First-principles data

A surface Ru atom (bonded to 9 Ru, and to Cl and W of the adsorbate; 0.1 Å above the adsorbate-free surface's top heavy atom; one of 2 alike) beside the adsorbed product of the step WCl4* → WCl3* + Cl* (earlier: WCl5 dissociates at its bond to Cl) on clean (0001) surface of ruthenium (adsorption density 0.99 nm⁻²) was studied in PBEsol ΔSCF on r2SCAN+rVV10 geometries (remark: its lab check passed, but had no case like this; the product may have lower forms), where its Ru 3d5/2 BE (vs. E_F, one-point calibration to experiment) equals 279.73 eV and its ruthenium 3d5/2 core-electron binding energy shift (ΔCEBE) from the same level in the substrate equals -0.26 eV.